Computed values

Cs2I3 (P4/mmm) by r2SCAN+rVV10 => mass density 4.33 g/cm³, ΔE vs. competing phases 42 meV/atom, cohesive energy Ec 2.60 eV atom⁻¹
Ga (elemental gallium) (Cmce, orthorhombic) by r²SCAN => mass density 6.03 g/cm³, ΔE vs. competing phases 0 meV/atom, cohesive energy Ec 2.84 eV atom⁻¹, DOS at the Fermi level 0.16 per eV per atom [measured: density = 5.91 g/cm³ (complex, 298 K), cohesive energy = 2.86 eV per atom (298 K)]
WCr3O8 (Cmmm, orthorhombic) by r2SCAN+U => V/N 10.2 A^3/atom
3R-silver chromium dioxide by r2SCAN+U => stabilisation of the most favourable collinear or non-collinear magnetic structure with respect to FM 4 meV per magnetic atom